Mg3Co2Sc2O8 [Fmmm] by DFT-HSE06 → maximum on-site magnetic moment 2.59 Bohr magnetons, saturation magnetic polarisation J$_s$ 0.00 T, lowest energy among non-FM spin configurations, referenced to FM -86.1 meV per magnetic atom
ScZr2N2 [R-3m] by DFT-r2SCAN (remark: the magnetic order is undecided) → maximum on-site magnetic moment 0.06 Bohr magnetons, saturation magnetic polarisation J$_s$ 0.07 T, magnitude of the spin polarization at the Fermi level 35 %
ThFeP [P6$_3$/mmc] by DFT-r2SCAN → maximum on-site magnetic moment 2.04 Bohr magnetons, saturation magnetic polarisation J$_s$ 0.00 T, magnitude of the spin polarization at the Fermi level 0.00 %, lowest energy among non-FM spin configurations, referenced to FM -29 meV per magnetic atom
NaSr$_6$Ni$_4$O$_{15}$ [R32] by DFT-r2SCAN → maximum on-site magnetic moment 0.14 Bohr magnetons, saturation magnetic polarisation J$_s$ 0.04 T, magnitude of the spin polarization at the Fermi level 100 %
BaMn$_3$(P$_2$O$_7$)$_2$ [P2$_1$/c] by r2SCAN+U (remark: the magnetic order is undecided) → maximum on-site magnetic moment 4.29 Bohr magnetons, saturation magnetic polarisation J$_s$ 0.21 T, lowest energy among non-FM spin configurations, referenced to FM -3 meV per magnetic atom
PaGeTe [I4/mmm] by DFT-r2SCAN (remark: the magnetic order is undecided) → maximum on-site magnetic moment 0.46 Bohr magnetons, saturation magnetic polarisation J$_s$ 0.00 T, magnitude of the spin polarization at the Fermi level 0.00 %, lowest energy among non-FM spin configurations, referenced to FM -3 meV per magnetic atom
Ni6Fe2O9 [R-3] by DFT-HSE06 → maximum on-site magnetic moment 4.02 Bohr magnetons, saturation magnetic polarisation J$_s$ 0.00 T, lowest energy among non-FM spin configurations, referenced to FM -101 meV per magnetic atom
Li$_2$UN$_2$ [P$\bar{3}$m1] by r2SCAN+D4 (remark: the magnetic order is undecided) → maximum on-site magnetic moment 1.57 Bohr magnetons, saturation magnetic polarisation J$_s$ 0.00 T, lowest energy among non-FM spin configurations, referenced to FM -4 meV per magnetic atom
LiGdGe30Te24Se8 [Cm] by r2SCAN+rVV10 (remark: the magnetic order is undecided) → maximum on-site magnetic moment 7.02 Bohr magnetons, saturation magnetic polarisation J$_s$ 0.05 T, lowest energy among non-FM spin configurations, referenced to FM -0.3 meV per magnetic atom
MnScHf$_3$N$_5$ [R3m] by DFT-r2SCAN (remark: the magnetic order is undecided) → maximum on-site magnetic moment 4.07 Bohr magnetons, saturation magnetic polarisation J$_s$ 0.00 T, magnitude of the spin polarization at the Fermi level 0.00 %, lowest energy among non-FM spin configurations, referenced to FM -3 meV per magnetic atom
NiFe$_2$O$_4$ [P4$_1$22] by DFT-r2SCAN → maximum on-site magnetic moment 3.80 Bohr magnetons, saturation magnetic polarisation J$_s$ 0.33 T, lowest energy among non-FM spin configurations, referenced to FM -300 meV per magnetic atom; vs measured: NiFe2O4 (Fd-3m): ordered moment 4.73 μB (for Fe, octahedral site, neutron diffraction); NiFe2O4 (trevorite, Fd-3m): saturation magnetisation 0.339 T
CaUB$_4$C$_4$ [P4/mnc] by DFT-r2SCAN → maximum on-site magnetic moment 2.27 Bohr magnetons, saturation magnetic polarisation J$_s$ 0.00 T, magnitude of the spin polarization at the Fermi level 0.00 %, lowest energy among non-FM spin configurations, referenced to FM -59 meV per magnetic atom
Sn$_4$Ir$_3$O$_{14}$ [Cmmm] by DFT-r2SCAN (remark: the magnetic order is undecided) → maximum on-site magnetic moment 0.18 Bohr magnetons, saturation magnetic polarisation J$_s$ 0.00 T, magnitude of the spin polarization at the Fermi level 0.00 %, lowest energy among non-FM spin configurations, referenced to FM -3 meV per magnetic atom
Ag10Ru(PO4)4F [C2] by r2SCANh (remark: the magnetic order is undecided) → maximum on-site magnetic moment 1.79 Bohr magnetons, saturation magnetic polarisation J$_s$ 0.08 T
OsW$_{11}$O$_{36}$ [P4mm] by DFT-HSE06 (remark: the magnetic order is undecided) → maximum on-site magnetic moment 0.64 Bohr magnetons, saturation magnetic polarisation J$_s$ 0.04 T
Ca$_7$Mn$_{16}$SiAs$_{16}$ [Cm] by DFT-r2SCAN → maximum on-site magnetic moment 4.09 Bohr magnetons, saturation magnetic polarisation J$_s$ 0.00 T, lowest energy among non-FM spin configurations, referenced to FM -310 meV per magnetic atom